First-principles data

When MgNb2O4 (space group Pbcn) is calculated with DFT (r2SCAN), the density is 5.83 g/cm³, the energy above competing phases is -6 meV/atom and the cohesive energy is 6.45 eV/atom.